First-principles data

gaseous Rh(C2H5)Cl3I; ωB97M-V//ωB97X-D3(BJ) (remark: a species has a lower, rearranged form); singlet energy relative to the triplet 23.3 kJ mol⁻¹
gaseous IrO(Me-amd)(CO), Me-amd: N,N'-dimethylacetamidinate; ωB97M-V//ωB97X-D3(BJ) (remark: the singlet is spin-contaminated, so the true gap may be twice this; strong spin-orbit coupling is left out); singlet energy relative to the triplet 27.1 kJ mol⁻¹